Σ13(510) copper grain boundary in its second structural variant by LDA (SIESTA, on a learned potential's structure, single-ζ) → specific resistance γR 0.1431 fΩ m²
Ga-for-Ge substitution at plane 5, site 8 (1 Ge + 3 Si coordination) in wide sample 3 of the a-Ti₀.₅₀(Si,Ge)0.50-on-Si₀.₅Ge₀.₅ contact by a tunnelling model on HSE06 with spin–orbit coupling → log10 of the specific contact resistance in Ω cm² -9.17
substitutional As on Ge site 3 of plane 5, with 2 Ge and 2 Si nearest neighbors, in sample 22 of an amorphous Ti₀.₅₀(Si,Ge)0.50 contact to Si₀.₅Ge₀.₅ by HSE06 with spin–orbit coupling → E_seg relative to the bulk -0.437 eV, electron SBH shift -0.857 eV
substitutional In on Ge site 3 of plane 4, with 1 Ge and 3 Si nearest neighbors, in sample 4 of an amorphous Ti₀.₅₀(Si,Ge)0.50 contact to Si₀.₅Ge₀.₅ by HSE06 with spin–orbit coupling → E_seg relative to the bulk -0.425 eV, electron SBH shift 0.528 eV
boron dopant replacing silicon at site 4 of atomic plane 4 (coordinated by 4 Si) at the interface between silicon and amorphous Ti₀.₅₀Si₀.₅₀, sample 9 by r²SCAN (VASP, relaxed) → E_seg relative to the bulk -0.736 eV, electron SBH shift 0.476 eV, volume expansion caused by the dopant -13.3 Å^3
Se for Si in the film (site 1, with 3 Ti and 3 Si as neighbours) at a contact of amorphous Ti0.50Si0.50 on Si, sample 13 by HSE06 with spin–orbit coupling → E_seg relative to the bulk -2.55 eV, electron SBH shift -0.0737 eV
C-decorated Mo Σ5(310) grain boundary (one C in void 2, one substituting for Mo at the roomy site, 3-fold cell) by PET-MAD (a learned potential) → energy of segregation per defect 0.000861 eV, excess volume ΔV/A 0.385 Å
S_Ge on the film side of the a-Ti₀.₃₃(Si,Ge)0.67/Si₀.₅Ge₀.₅ contact (sample 1, site 1, neighbors: 1 Ti + 3 Ge + 1 Si) by PET-MAD (a learned potential, unrelaxed) → E_seg relative to the bulk -1.11 eV
Σ5 twist (100) grain boundary in Mo with its roomy atom taken out, in a 2-fold cell by LDA (SIESTA, on a learned potential's structure, single-ζ) → specific resistance γR 0.951 fΩ m²
a (10-14) grain boundary in Ru with C in hole 1 by LDA (Quantum ESPRESSO, on a learned potential's structure) → energy of segregation per defect -1.66 eV, EGB 1.07 J/m²
O2 on a monolayer of Zn on Re(0001) at -3.5% strain, with oxygen at 1/4 ML by PET-MAD (a learned potential) → activation barrier for dissociation of O₂ 0.00 eV, E_ads(O₂, dissociative) -5.48 eV
chemisorbed O on 1 ML Pd/Pt(111) after dosing 300 L of O₂ at 600 K by PET-MAD (a learned potential) → ΔE_ads for the last O atoms to adsorb -1.01 eV, average O adsorption energy -1.89 eV
Sb substituting for Si on the film side of the interface between Si and amorphous Ti₀.₅₀Si₀.₅₀ (sample 23, site 5, coordinated by 6 Ti and 2 Si) by r2SCAN → volume expansion caused by the dopant 5.15 Å^3, energy retained once the dopant has been removed 0.00086 eV, size of the volume change retained after the dopant is taken out 0.046 Å^3
O hopping along Si⁰-Sn(for Si³⁺)-GeH2(for O) at a Si(111)/SiO2 interface, model E (entry 33: Si-Si 2.43 Å, Si-O-Si 131°) by PET-MAD (a learned potential) → E_final − E_initial for the jump 0.540 eV, hopping barrier 1.58 eV
substitutional Sn on Si site 2 (4 Si neighbors) in layer 4 of the a-Ti₀.₃₃(Si,Ge)0.67/Si₀.₅Ge₀.₅ contact (sample 3) by PET-MAD (a learned potential, unrelaxed) → E_seg relative to the bulk 0.0512 eV
a Σ11(113) grain boundary in Cu with S for its roomy atom, in a 2-fold cell by LDA (SIESTA, on a learned potential's structure, single-ζ) → specific resistance γR 0.6723 fΩ m²